Computed values

tetragonal Ag2CuMg in No. 139 by PET-MAD-S 1.6 (machine-learned potential) → B0 83 GPa
trigonal HfMoS6Zr in No. 149 by LDA → B0 56 GPa
hexagonal Al3CrGe2La3 in No. 189 by SevenNet-l3i5 (machine-learned potential) → B0 71 GPa
monoclinic ClF2NaSn in No. 11 by PET-MAD-S 1.6 (machine-learned potential) → B0 28 GPa
monoclinic Ag2Ba2InS2Se4Y in No. 12 by PBEsol → B0 52 GPa
orthorhombic As2PdPtY2 in No. 26 by MACE-MPA-0 (machine-learned potential) → B0 107 GPa
orthorhombic Al5NbRu6 in No. 71 by PBEsol → B0 229 GPa
trigonal MgPb2S3 in No. 164 by PET-MAD-S 1.6 (machine-learned potential) → B0 61 GPa
IrGa2O6 in Pnnm by MACE-MPA-0 (machine-learned potential) → B0 97 GPa
rhombohedral Al5In3Pt6Si in No. 146 by MACE-MPA-0 (machine-learned potential) → B0 136 GPa
triclinic Al12Hf4Sc3Zr in No. 1 by PET-OMat-S (machine-learned potential) → B0 97 GPa
monoclinic Ag3Al2LiSe8Sr2 in No. 3 by SevenNet-0 (machine-learned potential) (remark: doubtful: it relaxed to a cell whose proportions differ from the given one's by over 8%) → B0 31 GPa
monoclinic CuInSe2 in No. 5 by rVV10 → B0 30 GPa; vs measured: CuInSe2 (chalcopyrite, I-42d): bulk modulus 53.6 GPa
rhombohedral NiRh4Si2 in No. 166 by PET-OMat-S (machine-learned potential) → B0 207 GPa
tetragonal AuCu4 in No. 87 by PBEsol → B0 170 GPa
AgInTe4 in P-1 by PBEsol → B0 48 GPa